With r2SCAN meta-GGA, we obtain for tetragonal Sr4ZnCdSn4O2S12 [P-4] (lattice parameters set to Sr4ZnCdGe4O2S12 values) a mean electron effective mass of 0.27 electron masses.

With PET-OMAD-S+D3(BJ) (machine-learned potential), we obtain for triclinic C14H12N2O4 [P-1] (+0.8% (001) biaxial strain) an energy relative to the unstrained cell of 0.060 meV/atom and a mean in-plane stress, positive in tension of 0.095 GPa.

With HSE06 hybrid DFT, we obtain for tetragonal LiFeS2 [I-42d] a net magnetic moment of 0.00 μB per atom.

With MACE-MPA-0 (machine-learned potential), we obtain for orthorhombic TaCoPtAl5 [Pmm2] a shear modulus (Hill average) of 64.90 GPa, a Young's modulus (Hill average) of 171.5 GPa, a Poisson's ratio (Hill average) of 0.321, a longitudinal speed of sound in a polycrystal of 5.481 km/s, a transverse speed of sound in a polycrystal of 2.814 km/s and an elastic Debye temperature of 385.4 K.

Calculations on trigonal AuAgZn2In2 [P3m1] with OFR2 yield a density of states within about 0.2 eV of the Fermi level of 0.337 states/eV per atom.

Calculations on monoclinic Cu4FeSi2S7 [C2] with DFT-LDA (remark: not the ground state) yield a net magnetic moment of 0.29 μB per atom.

Calculations on cubic BaSrLaFeO6 [F-43m] with PBEsol+U (remark: not the ground state) yield a net magnetic moment of 0.30 μB per atom.

Calculations on orthorhombic MnFe2Pb3 [Cmmm] with PET-OMat-S (machine-learned potential) yield a lowest optical phonon at the zone centre (negative if imaginary) of -41.73 cm⁻¹.

With r2SCAN meta-GGA, we obtain for LaCo2B2 [I4/mmm] (+3% uniaxial strain along [001]) a density of states within about 0.2 eV of the Fermi level of 0.444 states/eV per atom, an energy relative to the unstrained cell of 5.822 meV/atom and a uniaxial stress, positive in tension of 4.620 GPa.

Calculations on tetragonal Sr3In2O5Te [P4/mmm] with HSE06 hybrid DFT yield a calculated smallest direct gap of 1.139 eV, a shear modulus (Hill average) of 36.41 GPa, a Young's modulus (Hill average) of 95.61 GPa, an elastic constant C11 of 154.1 GPa, an elastic constant C12 of 109.9 GPa and an elastic constant C13 of 46.49 GPa.

Calculations on monoclinic Ca2LaNbO6 [C2/m] with MACE-MPA-0 (machine-learned potential) (remark: without LO-TO splitting) yield a highest zone-center phonon frequency of 710 cm⁻¹.

Calculations on trigonal ordered TiS1.5Te0.5 [P3m1] with r²SCAN+rVV10 yield a volume of 21.2 Å³ per atom.

With r²SCAN+rVV10, we obtain for monoclinic C22H14N2 [P2_1/c] a mean electron effective mass of 1.56 electron masses.

With r²SCAN-L, we obtain for cubic Be6CdHgS8 [F-43m] a median energy of the optical transitions of 6.948 eV.

Calculations on rhombohedral Ba3La3LuO9 [R3] with SevenNet-l3i5 (machine-learned potential) (remark: without LO-TO splitting) yield a highest zone-center phonon frequency of 598 cm⁻¹.

Calculations on orthorhombic Ga7P3As3Sb [Imm2] with AM05 (remark: doubtful: it includes the strain energy of another functional's geometry) yield a formation energy of -0.31 eV per atom.